Calculated properties

Within one-shot HSE06 on r2SCAN+rVV10 orbitals and geometries, a freestanding (-111)-oriented monoclinic Hf0.5Zr0.5O2 (P21/c) thin film with a thickness of 5 cation layers (Hf/Zr/Hf/Zr plane sequence, 4 substitutional NH on O sites per side per 44 Å² cell) (remark: this method missed its lab check; sensitive to the arrangement of H; the k-mesh can miss a band edge) is found to have a mean bulk-based ionization potential (IP) of the top and bottom surfaces of 5.70 eV.

Within LAK ΔSCF on r2SCAN geometries, a Ga atom (neighbours O at 1.82, 1.85, 1.88 and 1.90 Å; nearest metal Zn at 2.90 Å; 2.59 Å from the defect) at interstitial H (charge +1; as a hydroxyl; nearest metals Ga at 2.6 Å, In at 2.6 Å, In at 2.8 Å, In at 3.0 Å and In at 3.3 Å) in a-InGaZnO (In:Ga:Zn = 4:1:1) (remark: not checked against measurements; a learned potential made the glass; the structure isn't a minimum in HSE06; includes a lasting rearrangement of the glass; without the cell's charged background, about 0.2 eV higher per unit of positive charge) is found to have a Ga 2p chemical shift in binding energy, referenced to the average of all Ga sites in the defect-free film of 0.37 eV.

Within HSE, Sn on Hf's site next to Sn on Hf's site in monoclinic HfO2 (space group P21/c) (charge -1, spin 1/2, about C1 symmetry, nucleus: O with 3 Hf at 2.14 to 2.19 Å and 1 Sn at 2.30 Å, 2.3 Å from the atom with the most spin) (remark: this charge is never the stable one) is found to have a ¹⁷O principal hyperfine coupling constant (smallest in magnitude) of -96.1 MHz, a principal component of A(¹⁷O) with the second-largest magnitude of -96.5 MHz, a ¹⁷O principal hyperfine coupling constant (largest in magnitude) of -136 MHz and a core-polarization contribution to the ¹⁷O isotropic hyperfine coupling constant of 9.56 MHz.

Within HSE, Pd on Al's site in alpha-Al2O3 (space group R-3c) (charge -1, spin 1, about C3 symmetry, nucleus: O with 3 Al at 1.81 to 1.95 Å and 1 Pd at 2.18 Å, 2.18 Å from the atom with the most spin, mean of 6 alike) is found to have an isotropic ¹⁷O HFCC of -32.0 MHz, an anisotropic part b of the ¹⁷O hyperfine interaction (A∥ = a_iso + 2b) of -9.04 MHz, a ¹⁷O CQ of 2.20 MHz, an asymmetry of the EFG tensor of 0.52, a local spin population from Voronoi analysis of 0.096 electrons and a s-orbital spin population in the atom's PAW sphere of 0.008 electrons.

Within RPBE//r2SCAN+rVV10, the reaction Sn(CO)* + 4 F* → Sn vacancy + SnF4(CO)(g) at a top Sn atom (originally bonded to 6 F) on SnF4 surface with (001) orientation (1.65 nm² supercell) (remark: not checked against measurements; a state may be metastable) is found to have a ΔE_des of the etch product of 1.25 eV.

Within r2SCAN+rVV10, the band of the bend of OH bonded to Si (mixed with the torsion of OH bonded to Si; symmetric N-C stretch of CH3 bonded to N; the 3rd highest in wavenumber of 3 such; one mode per cell) at the reacting site after the step O-H* + SiMe2(NMe2)2 → O-SiMe(NMe2)2* + CH4 on amorphous SiO2 with 4.1 OH per nm² (1.5 nm² cell) (remark: not checked against measurements; one small patch, and a learned potential made the glass; the product may have lower forms) is found to have an IR intensity per cell with the field normal to the surface of 4.6 km/mol.

a pair of identically oriented GaS monolayers undergoing interlayer slip from AbbA BccB to AbbA CaaC stacking (compressed along the stacking direction at 8 GPa, stacking written bottom first, anions in caps) was studied in LDA (remark: not checked against measurements), where its in-plane lattice parameter a constrained to the monolayer value equals 3.532 Å, its change in the electrostatic potential step (top vacuum minus bottom vacuum) equals 121.7 mV, its switchable 2D polarization (half the absolute change in out-of-plane dipole moment per unit area) equals 0.539 pC/m, its sliding barrier ΔE equals 76.33 meV per unit cell, its sliding barrier per area ΔE/A equals 7.065 meV/Å² and its max. interlayer shear stress equals 1730 MPa.

Within binary-encounter-Bethe (BEB) theory on G0W0 levels//ωB97X-D3(BJ), gaseous LaCl3(NMe3) (name: trichloro(trimethylamine)lanthanum) (remark: not checked against measurements) is found to have an electron-impact TICS at 100 eV of 25.9 Å², an electron-impact TICS at 200 eV of 20.1 Å², an electron-impact TICS at 500 eV of 11.6 Å² and an electron-impact TICS at 1000 eV of 6.94 Å².

Rh_{Si} in 4H-carborundum (space group P63mc, hexagonal) (4H polytype, charge -2, spin 3/2, on the hexagonal site of Si, about C3v symmetry, nucleus: Si with 4 C at 1.82 to 1.90 Å, 3.07 Å from the atom with the most spin, mean of 6 alike) was studied in HSE, where its local spin population from Voronoi analysis equals 0.036 electrons and its integrated d spin density inside the atomic PAW sphere equals 0.011 electrons.

interstitial Pt in amorphous Ta36Si14N50 (seeded in the largest open-volume sites and relaxed, site-averaged) was studied in PBEsol on r2SCAN geometries (remark: the same calculation in r2SCAN missed its lab check; a learned potential made the glass; the glass settled further at some sites; an estimate, as the glass settled further at some sites; single hops understate the barrier to diffusion), where its solution energy at the easiest hop's saddle against bulk Pt equals 1.38 eV.

Si_{Zr} in monoclinic zirconium(IV) oxide (space group P21/c, monoclinic) (neutral charge state, relaxed off-site Si, defect density 1e20 cm^-3, relaxation time approximation at 300 K) was studied in r2SCAN + T-matrix and Boltzmann transport (remark: this method missed its lab check; the host's anharmonic force constants fit less well than usual), where its frequency at which the cumulative κL reaches 50% of its total equals 2.6 THz and its phonon MFP Λ at κ_cum/κL = 50% equals 23 nm.

Re_{Al} in ordered Ga0.75Al0.25P (space group P-43m, cubic) (ordered alloy) was studied in r²SCAN, where its QTAIM charge of the Re atom with the defect in the +2 charge state equals 0.73 e, its QTAIM charge of the Re atom with the defect in the +1 charge state equals 0.65 e, its QTAIM charge of the Re atom with the defect in the 0 charge state equals 0.56 e and its QTAIM charge of the Re atom with the defect in the -1 charge state equals 0.46 e.

the aqueous conversion of [Zr(C2H3O2)(OH)2(H2O)5]⁺ (dodecahedral, singlet, ligand bound by 1 carboxyl O) to [Zr(C2H3O2)(OH)2(H2O)3]⁺ (octahedral, singlet, ligand bound by 1 carboxyl O) (balanced by liquid water; ligand, in any protonation state: acetate) was studied in LC-ωPBE-D3(BJ)/SMD//B3LYP-D4 with no outer waters (remark: not checked against measurements), where its ΔG°(25 °C) equals -33.3 kJ mol⁻¹.

A Zn atom (neighbours O at 1.89, 1.92, 1.98 and 2.01 Å; nearest metal Ga at 2.86 Å) in amorphous Ga-Zn oxide (Ga:Zn = 5:1) (defect-free, quenched sample 5) was studied in LAK ΔSCF on r2SCAN geometries (remark: not checked against measurements; a learned potential made the glass), where its Zn 2p chemical shift in binding energy, referenced to the average of all Zn sites in the defect-free film equals -0.02 eV.

Within PBEsol + Landauer transport, Ag at the Σ11 (113)[1-10] symmetric tilt grain boundary in bcc Mo (substituting for Mo, 1.01 solute atoms per nm²) (remark: the same calculation in r2SCAN missed its lab check on pure metals' clean boundaries; may not be converged) is found to have a ΔγGB (specific resistance change from the clean GB) of 0.026 fΩ m², a resistance-area product of 0.843 fΩ m², an average electron reflection coefficient of 51.5 % and a G/A (Landauer) of 0.6111 ×10¹⁵ S/m².

Within PBEsol at r2SCAN's lattice, the Cl_{Te}–H_{i} pair in cadmium(II) telluride (q = 0, point group Cs) is found to have a mean bond length d_H–Cd from the defect H to its 2 nearest Cd atoms (64-atom host supercell, 1×1×1 k-mesh) of 1.891 Å and a mean bond length d_Cl–Cd from the defect Cl to its 2 nearest Cd atoms (64-atom host supercell, 1×1×1 k-mesh) of 2.607 Å.

Within HSE, Fe_{Si} in zinc-blende Si0.5Ge0.5 (space group F-43m, cubic) (an ordered alloy, charge 0, spin 2, about C3v symmetry, nucleus: Ge with 3 Si at 2.39 to 2.40 Å and 1 Fe at 2.47 Å, 2.47 Å from the atom with the most spin) (remark: the isotropic part lacks core polarization) is found to have a ⁷³Ge principal hyperfine coupling constant of smallest magnitude of -1.83 MHz, a ⁷³Ge A-tensor principal component (second largest in magnitude) of -1.83 MHz and a principal component of A(⁷³Ge) with the largest absolute value of 2.18 MHz.

A Zn atom (with a share of the trapped electrons; neighbours O at 2.02, 2.03 and 2.24 Å; nearest metal Zn at 2.45 Å; 3.75 Å from the defect) at interstitial H (charge -1; as a hydroxyl; nearest metals Ga at 2.4 Å, Zn at 2.6 Å, Zn at 2.7 Å, Zn at 2.8 Å and Zn at 2.8 Å) in amorphous gallium zinc oxide with an atomic Ga:Zn ratio of 1:5 was studied in r2SCAN ΔSCF (remark: not checked against measurements; a learned potential made the glass; metals trap two of the electrons, and in HSE06 such forms are almost never as stable as charge +1; includes a lasting rearrangement of the glass; without the cell's charged background, about 0.2 eV higher per unit of positive charge), where its Zn 2p chemical shift in binding energy, referenced to the average of all Zn sites in the defect-free film equals -0.09 eV.

Within DD-r2SCAN, Br_{O} in β-gallium sesquioxide (space group C2/m, monoclinic) (O site with Ga coordination number 3 and average bond distance 1.91 Å, supercell moment 1 μB for charge +2, 0 μB for charge +1) (remark: one charge is never the lowest (negative U); the host also self-traps holes; such values missed their lab check) is found to have a vertical optical ionization energy, hole to the valence band, initial charge state +2 of 2.38 eV.

The Mn_{Ga}–F_{i} pair in gallium mononitride (charge 0, spin 3/2, about Cs symmetry, nucleus: Mn with 1 F at 1.82 Å and 4 N at 1.92 to 2.02 Å, part of the defect and with the most spin) was studied in PBEsol on HSE06 geometries (remark: transition-metal guests' couplings missed their lab check; the orbital term is left out, and may be large), where its A_iso(⁵⁵Mn) equals -92.0 MHz and its A_aniso(⁵⁵Mn) (A∥ = A_iso + 2A_aniso) equals 19.8 MHz.

the second transition state in the aqueous cleavage of the Si-N bond of Si(OSiH3)2(NH2)-NHSiH3 (a cluster model of silicon oxynitride) by HF with H3PO4 (3 further explicit waters, etchant at 1 mol/L, its parts already together, associative path; at this point: 2 H transfers) was studied in B3LYP-D4/C-PCM, where its Si(central)–N(leaving) bond length equals 1.793 Å and its imag. freq. (abs. value) equals 875 cm⁻¹.

Within TASK, an interfacial N dangling bond backed by three Ga, with F added, in SiO2 on the polar faces of Al0.25Ga0.75N (SiO2/Al0.25Ga0.75N interface 2, nitrogen-polar (000-1) orientation of the Al0.25Ga0.75N, 1.1 Å into the Al0.25Ga0.75N) (remark: one site in one model; shallow levels aren't counted; a lower structure may be missing; the passivant doesn't stay bonded at the defect; the defect moves or rebonds away from this site; a nearby site is lower; a lower state of another sort isn't counted) is found to have an energetically favoured charge state with EF at the top of the Al0.25Ga0.75N valence band of 0.00 e and a stable charge state for the Fermi level at the Al0.25Ga0.75N conduction band minimum of -2 e.

Within transition-state theory on r2SCAN+rVV10, the reaction Si-H* + AlMe2Cl → Si-Me* + AlHMeCl (ligand's swap with surface hydrogen) on Si(100)-(2×1), with one H on each dimer atom (1.18 nm² cell) (remark: not checked against measurements) is found to have a log_10 k(300 °C) for barrier crossing by the adsorbed reactant (k in s⁻¹) of 1.7 and a log_10 k(400 °C) for barrier crossing by the adsorbed reactant (k in s⁻¹) of 3.1.

Within r2SCAN ΔSCF on r2SCAN+rVV10 geometries, a Cl atom (bonded to Ge, and to Ir of the surface) of intact adsorbed GeCl4 on Ir(111) surface with a 1/4 ML (2×2) oxygen overlayer in fcc hollow sites (coverage = 0.98/nm2) (remark: not checked against measurements; at best metastable, as a reacted form is lower) is found to have a Cl 2p3/2 binding energy shift relative to Cl bonded to Ge in gas-phase GeCl4 (work function of the adsorbate-free surface added) of -2.55 eV, a Cl 2p3/2 BE shift, initial-state part (adsorbate-free surface WF added, reference: Cl bonded to Ge in gas-phase GeCl4) of 0.39 eV and an electronic relaxation part of the work-function-corrected chlorine 2p3/2 XPS shift vs. Cl attached to Ge in GeCl4 vapour (Φ of the adsorbate-free surface added) of -2.94 eV.